Calculated properties

V4ZnSi3 (space group No. 139)
functional: DFT-r2SCAN
calculated Eg: 0.0 eV

CaCuO2 (space group No. 141)
functional: r2SCAN+U
D_calc: 4.66 g/cc

NdCrO4 (space group No. 141)
functional: r2SCAN+U
D_calc: 5.02 g/cc
E_compound − E_competing phases: -3 meV per atom

Gd4PdO7 (space group No. 12)
functional: DFT-r2SCAN
remark: the magnetic order is undecided
magnetic moment: 0.0 μ_B/atom

Ag2CuF6 (space group No. 14)
functional: DFT-HSE06
average altermagnetic spin splitting (HSE06): 0.054 eV

Ti2CuZn3 (space group P63/mmc), (21-30) surface
functional: DFT-r2SCAN
electron work function: 4.2 eV

CdFe4V2O12 (space group No. 194)
functional: r2SCAN+U
D_calc: 4.50 g/cc
E_compound − E_competing phases: 86 meV per atom

Cu3Zn2O5 (space group No. 5)
functional: PET-OMat, harmonic, on a structure that the potential relaxed and DFT didn't
lowest Γ-point optical phonon frequency from a machine-learned potential (negative if imaginary): 20 cm-1
highest Γ-point phonon frequency without LO-TO splitting (machine-learning potential): 566 cm-1
lowest vibrational wavenumber among modes that double the unit cell (machine-learned force field, negative when imaginary): 10 cm-1
most negative phonon frequency (MLIP, 0 if no imaginary modes): 0 cm-1
maximum phonon frequency (machine-learning potential): 612 cm-1
MLIP-predicted mean phonon wavenumber: 295 cm-1

ZnSiO3 (space group R3c)
functional: DFT-r2SCAN
elastic shear modulus: 155 GPa
modulus of elasticity: 389 GPa

Ca2MgBe6Al3P9 (space group No. 173)
functional: DFT-r2SCAN
E_f: -0.7 eV atom⁻¹

Sc4InN5 (space group No. 87)
functional: DFT-r2SCAN
D_calc: 5.21 g/cc
E_compound − E_competing phases: 59 meV per atom
atomization energy per atom: 5.95 eV atom⁻¹

InWN3 (space group No. 61)
functional: DFT-r2SCAN
calculated minimum direct energy gap: 1.98 eV

BiGa3O6 (space group No. 14)
functional: r2SCAN+rVV10
E_f: -1.9 eV atom⁻¹

Li2Rh (space group No. 225)
functional: DFT-r2SCAN
E_f: 0.5 eV atom⁻¹

CaZnHf2N4 (space group No. 63)
functional: DFT-r2SCAN
D_calc: 8.61 g/cc
E_compound − E_competing phases: 57 meV per atom
atomization energy per atom: 5.87 eV atom⁻¹

SrTiN2 (space group P21/c)
functional: DFT-r2SCAN
magnetic moment: 0.0 μ_B/atom